Crystal & Space group & System & Theory & Remark & Result \\
\hline
Zr$_3$TaSe$_8$ & C2/m, monoclinic & ultrathin sheet, 2-layer slab & optB88-vdW & - & density of states within about 0.2 eV of the Fermi level 0.320 states/eV per atom \\
L21 TiRu$_2$Ge(110) surface & - & film 10.6 angstroms in thickness & DFT (LDA) & - & density of states within about 0.2 eV of the Fermi level 0.501 states/eV per atom \\
HfPt$_7$ & I4/mmm, tetragonal & - & DFT-PBEsol & - & density of states within about 0.2 eV of the Fermi level 0.878 states/eV per atom; shear modulus (Hill average) 88.10 GPa; Young's modulus (Hill average) 238.1 GPa; elastic constant C11 341.0 GPa; elastic constant C12 240.8 GPa; elastic constant C13 221.2 GPa \\
Sr$_2$YCu$_3$O$_6$(101) surface & P4/mmm, tetragonal & film 3.6 angstroms in thickness & r²SCAN+D3(BJ)-ATM & - & density of states within about 0.2 eV of the Fermi level 1.243 states/eV per atom \\
NiAu(001) surface & P4/nmm, tetragonal & film 20.8 angstroms in thickness & r²SCAN+rVV10 & - & density of states within about 0.2 eV of the Fermi level 0.724 states/eV per atom; spin polarisation near the Fermi level -56.25 %; largest spin moment on one atom 0.797 μB \\
NiAgCu$_2$Al$_6$(010) surface & Cm, monoclinic & film 6.2 angstroms in thickness & DFT (LDA) & doubtful & density of states within about 0.2 eV of the Fermi level 0.320 states/eV per atom \\
BaAg$_2$BSe$_4$(100) surface & I$\bar{4}$2m, tetragonal & film 13.6 angstroms in thickness & HISS & - & density of states within about 0.2 eV of the Fermi level 0.286 states/eV per atom \\
MoPt$_5$Cu$_4$ & P4/mmm, tetragonal & - & HSEsol & - & density of states within about 0.2 eV of the Fermi level 0.451 states/eV per atom \\
Fe$_2$Ge(100) surface & I4/mmm, tetragonal & film 7.6 angstroms in thickness & DFT-PBEsol & - & density of states within about 0.2 eV of the Fermi level 0.939 states/eV per atom; spin polarisation near the Fermi level -45.06 %; largest spin moment on one atom 2.478 μB \\
LiMgPtSb(110) surface & F$\bar{4}$3m, cubic & film 6.9 angstroms in thickness & DFT-HSE06 & - & density of states within about 0.2 eV of the Fermi level 0.214 states/eV per atom \\
Ag$_3$InSn$_2$(010) surface & Cmcm, orthorhombic & film 8.5 angstroms in thickness & DFT (LDA) & - & density of states within about 0.2 eV of the Fermi level 0.441 states/eV per atom \\
Y$_3$Al(111) surface & Pm$\bar{3}$m, cubic & film 10.9 angstroms in thickness & r²SCAN+SOC & - & density of states within about 0.2 eV of the Fermi level 1.283 states/eV per atom \\
CaMgAuAl(110) surface & C2/m, monoclinic & film 8.1 angstroms in thickness & DFT-PBEsol & - & density of states within about 0.2 eV of the Fermi level 0.713 states/eV per atom \\
CaCu8As4 & I4/m & (101) surface, 10.7 Å film & DFT-r2SCAN & - & density of states within about 0.2 eV of the Fermi level 0.393 states/eV per atom \\
Nb$_2$Rh$_3$Zn(110) surface & P4/mmm, tetragonal & film 8.1 angstroms in thickness & r²SCAN+SOC & - & density of states within about 0.2 eV of the Fermi level 0.831 states/eV per atom \\
Ag$_5$Al & - & film, in (10$\bar{1}$0) orientation,, ~9 Å thick ({11-20} of the parent hexagonal lattice), outermost Ag replaced by Au & DFT-r2SCAN & - & density of states within about 0.2 eV of the Fermi level 0.323 states/eV per atom \\
La$_6$SbTe$_3$S$_2$(010) surface & C2/m, monoclinic & film 19.6 angstroms in thickness & WC & - & density of states within about 0.2 eV of the Fermi level 0.579 states/eV per atom \\
Ag$_4$Al$_5$(100) surface & P$\bar{1}$, triclinic & film 16.1 angstroms in thickness & HSE12 & - & density of states within about 0.2 eV of the Fermi level 0.212 states/eV per atom \\
LaRhP & I41md & (110) surface, 4.3 Å film & HSEsol+SOC & - & density of states within about 0.2 eV of the Fermi level 0.522 states/eV per atom \\
hexagonal samarium(III) oxide & P$\bar{3}$m1, trigonal & - & DFT-HSE06 & doubtful: the run may have ended in a false, metastable or unconverged electronic or spin state & density of states within about 0.2 eV of the Fermi level 0.851 states/eV per atom; spin polarisation near the Fermi level 100 % \\
Ti3Pd4In2 & P-3m1 & (10-10) surface, 15.4 Å film & DFT-HSE06 & - & density of states within about 0.2 eV of the Fermi level 0.451 states/eV per atom; spin polarisation near the Fermi level 6.58 %; largest spin moment on one atom 1.148 μB \\
InAu$_2$Sb(11$\bar{2}$0) surface & R$\bar{3}$m, rhombohedral & film 10.4 angstroms in thickness & PBEsol+D3 & doubtful: the cell's symmetry or starting geometry may have kept it from a lower structure & density of states within about 0.2 eV of the Fermi level 0.531 states/eV per atom \\
Ta$_3$V$_3$Rh$_2$(10$\bar{1}$0) surface & R32, rhombohedral & film 6.0 angstroms in thickness & optB88-vdW & - & density of states within about 0.2 eV of the Fermi level 1.327 states/eV per atom \\
MgHf3N & Cmcm & (110) surface, 9.4 Å film & BEEF-vdW & - & density of states within about 0.2 eV of the Fermi level 0.976 states/eV per atom \\